Simulation summary

Q: What does r2SCAN-D4/SMD//B3LYP-D4 give for the breaking of the Ge-O bond in a cluster model of GeO2, Ge(OH)F2-OGe(OH)3, on reaction with OH⁻ in the aqueous phase (3 further explicit waters, etchant at 1 mol/L, associative path) (remark: this method missed its lab check)?
A: The Gibbs energy of the reactant complex relative to the separated reactants (25 °C) is -50.9 kJ/mol, the Gibbs energy of the first intermediate relative to the separated reactants (adduct, 25 °C) is -25.8 kJ/mol, the Gibbs energy of the second intermediate relative to the separated reactants (adduct, 25 °C) is -45.2 kJ/mol, the Gibbs energy of the third intermediate relative to the separated reactants (adduct, 25 °C) is -110.1 kJ/mol, the Gibbs energy of the fourth transition state relative to the separated reactants (Ge-O forms, 25 °C) is -69.7 kJ/mol and the Gibbs energy of the fourth intermediate relative to the separated reactants (adduct, 25 °C) is -84.5 kJ/mol.

Task: estimate the ωB97M-V/C-PCM//B3LYP-D4 result for the aqueous cleavage of the Si-N bond of Si(OH)3-NHSi(CH3)3 (a cluster model of SiCN) by water (3 further explicit waters, in pure water, associative path) (remark: this method missed its lab check).
Answer: Gibbs energy of the reactant complex relative to the separated reactants (25 °C) 16.1 kJ/mol, Gibbs energy of the first transition state relative to the separated reactants (Si-O forms and 2 H transfers, 25 °C) 81.0 kJ/mol, Gibbs energy of the intermediate relative to the separated reactants (adduct, 25 °C) 29.6 kJ/mol, Gibbs energy of the second transition state relative to the separated reactants (Si-N breaks, 25 °C) 26.5 kJ/mol and Gibbs energy of the product complex relative to the separated reactants (25 °C) -20.6 kJ/mol